TaRhAuMn in I-4m2 | DFT (LDA) | magnetization M: 0.0 Bohr magnetons per atom
MnAsSe4 in P-1 | vdW-DF-cx | magnetization M: 0.4 Bohr magnetons per atom